With HSE06@PBE, we obtain for Ga2AlAs3 in Cm a theoretical widest gap in the density of states around EF of 1.864 eV and a theoretical highest occupied to lowest unoccupied eigenvalue gap of 1.864 eV.